## CuHf$_6$As$_2$ (P$\bar{6}$2m), (10$\bar{1}$0) surface plane, 6.3 Å slab
PET-OMat-S (machine-learned potential) results
specific surface energy: 1.6 J/m^2